DFT results

a Si dangling bond (backed by one Ge, one O and one Si) near the interface of HfO2/SiO2 on Si0.75Ge0.25(001) strained to Si (0.6 Å into the Si0.75Ge0.25 from interface 1, the upper (001) face of Si0.75Ge0.25 against SiO2, total charge -1, reaction: Si-H + H in a bond of the channel → bare Si + H2) was studied in HISS + transition-state theory with a kT/h prefactor (remark: one path at one site in one model; the bonds that change differ from those named; an end point may not be fully relaxed; more than one step, with one saddle converged; the same calculation in HSE06 missed its lab check), where its lg(kf/s⁻¹), ZPE-corrected, at 125 °C equals 10.9, its lg(kf/s⁻¹), ZPE-corrected, at 400 °C equals 11.9, its log10 k_−1 (k_−1 in s⁻¹, reverse step, ZPE-corrected) at 125 °C equals -2.8 and its log10 k_−1 (k_−1 in s⁻¹, reverse step, ZPE-corrected) at 400 °C equals 3.9.
Within HISS + transition-state theory with a kT/h prefactor, regular Ga-O bond near the a-Al2O3/a-InGa3Zn2O8 interface (0.9 Å into the amorphous InGa3Zn2O8 from interface 2, total charge 0, reaction: Ga-O + H2O → Ga-OH + H-O) (remark: one path at one site in one model; the reactants have a lower arrangement; not checked against measurements) is found to have a lg(kf/s⁻¹), ZPE-corrected, at 125 °C of 10.9 and a lg(kf/s⁻¹), ZPE-corrected, at 400 °C of 12.0.
Within HISS + transition-state theory with a kT/h prefactor, a Si dangling bond (backed by three Si) near the interface of HfO2/SiO2 on Si(001) (0.6 Å into the Si from interface 4, the lower (001) face of Si against SiO2, total charge 0, reaction: Si-H → bare Si + H on a nearby anion) (remark: one path at one site in one model; the same calculation in HSE06 missed its lab check) is found to have a lg(kf/s⁻¹), ZPE-corrected, at 125 °C of -18.7 and a lg(kf/s⁻¹), ZPE-corrected, at 400 °C of -5.5.
V_O defect in the interface region of Al2O3 on GaN(0001) (4.8 Å into the amorphous Al2O3 from interface 1, the Ga face, (0001), of GaN against Al2O3, total charge 0, reaction: the O vacancy + H2 → 2 H on its cations) was studied in r2SCAN + transition-state theory with a kT/h prefactor (remark: one path at one site in one model; not checked against measurements), where its lg(kf/s⁻¹), ZPE-corrected, at 125 °C equals 1.2, its lg(kf/s⁻¹), ZPE-corrected, at 400 °C equals 6.2, its log10 k_−1 (k_−1 in s⁻¹, reverse step, ZPE-corrected) at 125 °C equals -13.4 and its log10 k_−1 (k_−1 in s⁻¹, reverse step, ZPE-corrected) at 400 °C equals -2.4.
Within r2SCAN+rVV10 + transition-state theory with a kT/h prefactor, a Ge dangling bond backed by two Si and one Ge near the interface of SiO2 on relaxed Si0.5Ge0.5(001) (0.9 Å into the Si0.5Ge0.5 from interface 1, total charge 0, reaction: Ge• + H2O → Ge-OH + H) (remark: one path at one site in one model; the released atom ends up bonded, not free; not checked against measurements) is found to have a lg(kf/s⁻¹), ZPE-corrected, at 125 °C of 4.1 and a lg(kf/s⁻¹), ZPE-corrected, at 400 °C of 7.9.
A Si dangling bond (backed by two Si and one Ge, a centre of the Pb family) near the interface of SiO2 on strained Si0.75Ge0.25(001), lattice-matched in-plane to Si (0.9 Å into the Si0.75Ge0.25 from interface 1, total charge 0, reaction: Si-H → bare Si + H on a nearby anion) was studied in HSE06 + transition-state theory with a kT/h prefactor (remark: one path at one site in one model; this method missed its lab check), where its lg(kf/s⁻¹), ZPE-corrected, at 125 °C equals -11.8 and its lg(kf/s⁻¹), ZPE-corrected, at 400 °C equals -1.5.
regular In-O bond near the a-Al2O3/a-InGaZnO4 interface (3.3 Å into the amorphous InGaZnO4 from interface 2, total charge 0, reaction: In-O + H2 → In-H + H-O) was studied in HISS + transition-state theory with a kT/h prefactor (remark: one path at one site in one model; may include a change elsewhere in the stack; not checked against measurements), where its lg(kf/s⁻¹), ZPE-corrected, at 125 °C equals -0.8 and its lg(kf/s⁻¹), ZPE-corrected, at 400 °C equals 5.0.
a gallium dangling bond back-bonded to three arsenic atoms near the interface of HfO2 with the (110) surface of GaAs (1.0 Å into the GaAs from interface 1, the upper (110) face of GaAs against HfO2, total charge 0, reaction: Ga• + H2 → Ga-H + H) was studied in LC-ωPBE + transition-state theory with a kT/h prefactor (remark: one path at one site in one model; the H2 is bound to the site; the released atom ends up bonded, not free; an end point may not be fully relaxed; not checked against measurements), where its lg(kf/s⁻¹), ZPE-corrected, at 125 °C equals 4.8 and its lg(kf/s⁻¹), ZPE-corrected, at 400 °C equals 8.4.
Within r2SCAN + transition-state theory with a kT/h prefactor, O vacancy in the vicinity of the a-InGaZnO4/a-SiO2 interface (0.7 Å into the amorphous InGaZnO4 from interface 2, total charge +2, reaction: H in the O vacancy + H on a nearby anion → the vacancy + H2) (remark: one path at one site in one model; may include a change elsewhere in the stack; not checked against measurements) is found to have a lg(kf/s⁻¹), ZPE-corrected, at 125 °C of -5.6, a lg(kf/s⁻¹), ZPE-corrected, at 400 °C of 2.2, a log10 k_−1 (k_−1 in s⁻¹, reverse step, ZPE-corrected) at 125 °C of 6.2 and a log10 k_−1 (k_−1 in s⁻¹, reverse step, ZPE-corrected) at 400 °C of 9.2.
Within LC-ωPBE + transition-state theory with a kT/h prefactor, a Si dangling bond (backed by three C) near the interface of SiO2 on the polar faces of 4H-SiC (0.8 Å into the 4H-SiC from interface 1, the Si face, (0001), of 4H-SiC against SiO2, total charge 0, reaction: Si• + HCl → Si-Cl + H) (remark: one path at one site in one model; the released atom ends up bonded, not free; an end point may not be fully relaxed; the reactants have a lower arrangement; not checked against measurements) is found to have a lg(kf/s⁻¹), ZPE-corrected, at 125 °C of -5.9 and a lg(kf/s⁻¹), ZPE-corrected, at 400 °C of 2.0.
Within HISS + transition-state theory with a kT/h prefactor, regular Ga-O bond near the a-HfO2/a-InGaZnO4 interface (1.4 Å into the amorphous InGaZnO4 from interface 2, total charge 0, reaction: among the atoms of Ga-O + H2, a step that breaks Ga-O and H-H and forms Ga-O, In-H, Zn-O and O-H) (remark: one path at one site in one model; a more direct path may be much lower; not checked against measurements) is found to have a lg(kf/s⁻¹), ZPE-corrected, at 125 °C of 0.4, a lg(kf/s⁻¹), ZPE-corrected, at 400 °C of 5.7, a log10 k_−1 (k_−1 in s⁻¹, reverse step, ZPE-corrected) at 125 °C of -1.2 and a log10 k_−1 (k_−1 in s⁻¹, reverse step, ZPE-corrected) at 400 °C of 4.8.
Within HSE06 + transition-state theory with a kT/h prefactor, regular O atom near the a-HfO2/a-In2O3 interface (3.0 Å into the amorphous HfO2 from interface 2, total charge +1, reaction: O-H → H on another O, sought towards the channel's middle) (remark: one path at one site in one model; not checked against measurements) is found to have a lg(kf/s⁻¹), ZPE-corrected, at 125 °C of 8.6, a lg(kf/s⁻¹), ZPE-corrected, at 400 °C of 10.6, a log10 k_−1 (k_−1 in s⁻¹, reverse step, ZPE-corrected) at 125 °C of 10.2 and a log10 k_−1 (k_−1 in s⁻¹, reverse step, ZPE-corrected) at 400 °C of 11.6.
Within r2SCAN+rVV10 + transition-state theory with a kT/h prefactor, a normal As-As bond close to the interface between Al2O3 and the As-terminated In0.5Ga0.5As(001) surface (1.2 Å into the In0.5Ga0.5As from interface 1, the upper As-terminated (001) face of In0.5Ga0.5As against Al2O3, total charge 0, reaction: among the atoms of As-As + H2, a step that breaks As-As and H-H and forms As-H and As-H) (remark: one path at one site in one model; a more direct path may be much lower; not checked against measurements) is found to have a lg(kf/s⁻¹), ZPE-corrected, at 125 °C of 0.8, a lg(kf/s⁻¹), ZPE-corrected, at 400 °C of 6.0, a log10 k_−1 (k_−1 in s⁻¹, reverse step, ZPE-corrected) at 125 °C of 5.7 and a log10 k_−1 (k_−1 in s⁻¹, reverse step, ZPE-corrected) at 400 °C of 8.9.
an N(Si)2 dangling-bond defect near the interfaces of Si3N4 with the polar faces of GaN (1.8 Å into the amorphous Si3N4 from interface 2, the N face, (000-1), of GaN against Si3N4, total charge 0, reaction: N-H → bare N + H on a nearby anion) was studied in HSE06 + transition-state theory with a kT/h prefactor (remark: one path at one site in one model; not checked against measurements), where its lg(kf/s⁻¹), ZPE-corrected, at 125 °C equals -1.3, its lg(kf/s⁻¹), ZPE-corrected, at 400 °C equals 4.8, its log10 k_−1 (k_−1 in s⁻¹, reverse step, ZPE-corrected) at 125 °C equals 0.1 and its log10 k_−1 (k_−1 in s⁻¹, reverse step, ZPE-corrected) at 400 °C equals 5.6.
Within RPBE + transition-state theory with a kT/h prefactor, near-interface trivalent silicon (two Si back bonds, one O back bond), SiO2 on Si(001) (1.2 Å into the Si from interface 1, total charge 0, reaction: Si-H → H in one of that atom's back bonds) (remark: one path at one site in one model; the same calculation in HSE06 missed its lab check) is found to have a lg(kf/s⁻¹), ZPE-corrected, at 125 °C of -10.3 and a lg(kf/s⁻¹), ZPE-corrected, at 400 °C of -0.6.
an S vacancy near the interface of amorphous HfO2 on monolayer MoS2 (1.5 Å into the monolayer MoS2 from interface 1, total charge 0, reaction: the S vacancy + H2 → 2 H on its cations) was studied in HSE06+D3(BJ) + transition-state theory with a kT/h prefactor (remark: one path at one site in one model; a lower spin state wasn't relaxed; not checked against measurements), where its lg(kf/s⁻¹), ZPE-corrected, at 125 °C equals 8.8, its lg(kf/s⁻¹), ZPE-corrected, at 400 °C equals 10.7, its log10 k_−1 (k_−1 in s⁻¹, reverse step, ZPE-corrected) at 125 °C equals 0.5 and its log10 k_−1 (k_−1 in s⁻¹, reverse step, ZPE-corrected) at 400 °C equals 5.8.
regular O atom near the a-Al2O3/a-In3GaZn2O8 interface (3.9 Å into the amorphous In3GaZn2O8 from interface 1, total charge +1, reaction: O-H → H on another O, sought towards the channel's middle) was studied in r2SCAN + transition-state theory with a kT/h prefactor (remark: one path at one site in one model; may include a change elsewhere in the stack; not checked against measurements), where its lg(kf/s⁻¹), ZPE-corrected, at 125 °C equals 1.4 and its lg(kf/s⁻¹), ZPE-corrected, at 400 °C equals 6.3.
Within r2SCAN+rVV10 + transition-state theory with a kT/h prefactor, trivalent Si center back-bonded to two N atoms and one O atom near the Si(001)/Si2N2O interface (3.5 Å into the amorphous Si2N2O from interface 1, total charge 0, reaction: Si-H + H′2 → Si-H′ + HH′) (remark: one path at one site in one model; not checked against measurements) is found to have a lg(kf/s⁻¹), ZPE-corrected, at 125 °C of -10.7, a lg(kf/s⁻¹), ZPE-corrected, at 400 °C of -0.8, a log10 k_−1 (k_−1 in s⁻¹, reverse step, ZPE-corrected) at 125 °C of -19.4 and a log10 k_−1 (k_−1 in s⁻¹, reverse step, ZPE-corrected) at 400 °C of -6.0.
an O vacancy near the interface of amorphous HfO2 on monolayer WSe2 (2.0 Å into the amorphous HfO2 from interface 1, total charge +2, reaction: H in the O vacancy + H on a nearby anion → the vacancy + H2) was studied in r2SCAN+rVV10 + transition-state theory with a kT/h prefactor (remark: one path at one site in one model; the reactants have a lower arrangement; not checked against measurements), where its lg(kf/s⁻¹), ZPE-corrected, at 125 °C equals 2.8 and its lg(kf/s⁻¹), ZPE-corrected, at 400 °C equals 7.2.
a Ge dangling bond with three Ge back-bonds in the near-interface region of Ge(001) covered by GeO2 (0.9 Å into the Ge from interface 1, total charge +1, reaction: Ge-H + H in a bond of the channel → bare Ge + H2) was studied in HSE06 + transition-state theory with a kT/h prefactor (remark: one path at one site in one model; an end point may not be fully relaxed; more than one step, with one saddle converged; the reactants have a lower arrangement; not checked against measurements), where its lg(kf/s⁻¹), ZPE-corrected, at 125 °C equals 0.9 and its lg(kf/s⁻¹), ZPE-corrected, at 400 °C equals 6.0.
Within HSE06 + transition-state theory with a kT/h prefactor, a Ge dangling bond (backed by two Ge and one O) near the interface of SiO2 on Ge(001) (0.6 Å into the Ge from interface 1, total charge 0, reaction: Ge• + H2 → Ge-H + H) (remark: one path at one site in one model; the released atom ends up bonded, not free; not checked against measurements) is found to have a lg(kf/s⁻¹), ZPE-corrected, at 125 °C of 3.2 and a lg(kf/s⁻¹), ZPE-corrected, at 400 °C of 7.4.
an O vacancy near the interface of amorphous Al2O3 on amorphous InGaZn4O7 (1.3 Å into the amorphous Al2O3 from interface 2, total charge +2, reaction: H in the O vacancy + H on a nearby anion → the vacancy + H2) was studied in r2SCAN + transition-state theory with a kT/h prefactor (remark: one path at one site in one model; may include a change elsewhere in the stack; the reactants have a lower arrangement; not checked against measurements), where its lg(kf/s⁻¹), ZPE-corrected, at 125 °C equals 10.0 and its lg(kf/s⁻¹), ZPE-corrected, at 400 °C equals 11.4.
Within HSE06 + transition-state theory with a kT/h prefactor, a gallium dangling bond back-bonded to three nitrogen atoms near the interface of Al2O3 with the (0001) surface of Al0.25Ga0.75N (0.9 Å into the Al0.25Ga0.75N from interface 1, the Ga face, (0001), of Al0.25Ga0.75N against Al2O3, total charge 0, reaction: Ga-H + H2O → Ga-OH + H2) (remark: one path at one site in one model; not checked against measurements) is found to have a lg(kf/s⁻¹), ZPE-corrected, at 125 °C of 4.7 and a lg(kf/s⁻¹), ZPE-corrected, at 400 °C of 8.3.
Within HSE06 + transition-state theory with a kT/h prefactor, near-interface trivalent silicon (two Si back bonds, one O back bond), Al2O3 on Si(001) (0.6 Å into the Si from interface 2, the lower (001) face of Si against Al2O3, total charge +1, reaction: Si-H + H on an anion → bare Si + H2) (remark: one path at one site in one model; the reactants have a lower arrangement; this method missed its lab check) is found to have a lg(kf/s⁻¹), ZPE-corrected, at 125 °C of 9.1 and a lg(kf/s⁻¹), ZPE-corrected, at 400 °C of 10.9.
an In dangling bond (backed by two As and one O) near the interface of HfO2 on In-terminated InAs(001) (0.3 Å into the InAs from interface 1, the upper cation-terminated (001) face of InAs against HfO2, total charge 0, reaction: In• + H2 → In-H + H) was studied in HSE06 + transition-state theory with a kT/h prefactor (remark: one path at one site in one model; the released atom ends up bonded, not free; not checked against measurements), where its lg(kf/s⁻¹), ZPE-corrected, at 125 °C equals -3.6, its lg(kf/s⁻¹), ZPE-corrected, at 400 °C equals 3.4, its log10 k_−1 (k_−1 in s⁻¹, reverse step, ZPE-corrected) at 125 °C equals 10.6 and its log10 k_−1 (k_−1 in s⁻¹, reverse step, ZPE-corrected) at 400 °C equals 11.8.
a Ga DB backed by three N atoms near the interface of SiO2 with the polar faces of Al0.25Ga0.75N (0.6 Å into the Al0.25Ga0.75N from interface 1, the metal face, (0001), of Al0.25Ga0.75N against SiO2, total charge 0, reaction: Ga• + H2 → Ga-H + H) was studied in r2SCAN + transition-state theory with a kT/h prefactor (remark: one path at one site in one model; the H2 is bound to the site; the released atom ends up bonded, not free; not checked against measurements), where its lg(kf/s⁻¹), ZPE-corrected, at 125 °C equals 2.4, its lg(kf/s⁻¹), ZPE-corrected, at 400 °C equals 6.9, its log10 k_−1 (k_−1 in s⁻¹, reverse step, ZPE-corrected) at 125 °C equals 5.4 and its log10 k_−1 (k_−1 in s⁻¹, reverse step, ZPE-corrected) at 400 °C equals 8.7.
Within HSE06 + transition-state theory with a kT/h prefactor, O vacancy in the vicinity of the a-In3GaZn2O8/a-HfO2 interface (2.8 Å into the amorphous In3GaZn2O8 from interface 2, total charge +2, reaction: H in the O vacancy + H on a nearby anion → the vacancy + H2) (remark: one path at one site in one model; the reactants have a lower arrangement; not checked against measurements) is found to have a lg(kf/s⁻¹), ZPE-corrected, at 125 °C of 5.7 and a lg(kf/s⁻¹), ZPE-corrected, at 400 °C of 8.9.
a Ga DB backed by three N atoms near the interface of SiO2 with the polar faces of GaN (0.7 Å into the GaN from interface 1, the Ga face, (0001), of GaN against SiO2, total charge 0, reaction: Ga-H + H2O → Ga-OH + H2) was studied in r2SCAN+rVV10 + transition-state theory with a kT/h prefactor (remark: one path at one site in one model; an end point may not be fully relaxed; more than one step, with one saddle converged; not checked against measurements), where its lg(kf/s⁻¹), ZPE-corrected, at 125 °C equals -20.1 and its lg(kf/s⁻¹), ZPE-corrected, at 400 °C equals -6.4.
Within r2SCAN + transition-state theory with a kT/h prefactor, oxygen vacancy (V_O) in the vicinity of the Si4O5N2/Si(001) interface (0.3 Å into the amorphous Si4O5N2 from interface 1, total charge 0, reaction: Si-Si + NH3 → Si-NH2 + H-Si) (remark: one path at one site in one model; an end point may not be fully relaxed; more than one step, with one saddle converged; not checked against measurements) is found to have a lg(kf/s⁻¹), ZPE-corrected, at 125 °C of -10.5, a lg(kf/s⁻¹), ZPE-corrected, at 400 °C of -0.7, a log10 k_−1 (k_−1 in s⁻¹, reverse step, ZPE-corrected) at 125 °C of -21.0 and a log10 k_−1 (k_−1 in s⁻¹, reverse step, ZPE-corrected) at 400 °C of -6.9.
Within r2SCAN + transition-state theory with a kT/h prefactor, an O vacancy near the interface of amorphous Al2O3 on amorphous SiO2 (0.6 Å into the amorphous Al2O3 from interface 1, total charge 0, reaction: the O vacancy + H2 → 2 H on its cations) (remark: one path at one site in one model; not checked against measurements) is found to have a lg(kf/s⁻¹), ZPE-corrected, at 125 °C of 5.0, a lg(kf/s⁻¹), ZPE-corrected, at 400 °C of 8.5, a log10 k_−1 (k_−1 in s⁻¹, reverse step, ZPE-corrected) at 125 °C of -8.9 and a log10 k_−1 (k_−1 in s⁻¹, reverse step, ZPE-corrected) at 400 °C of 0.3.
O vacancy in the vicinity of the a-Al2O3/a-HfO2 interface (1.9 Å into the amorphous Al2O3 from interface 1, total charge 0, reaction: the O vacancy + H2 → 2 H on its cations) was studied in RPBE + transition-state theory with a kT/h prefactor (remark: one path at one site in one model; not checked against measurements), where its lg(kf/s⁻¹), ZPE-corrected, at 125 °C equals 3.5, its lg(kf/s⁻¹), ZPE-corrected, at 400 °C equals 7.6, its log10 k_−1 (k_−1 in s⁻¹, reverse step, ZPE-corrected) at 125 °C equals -9.4 and its log10 k_−1 (k_−1 in s⁻¹, reverse step, ZPE-corrected) at 400 °C equals -0.1.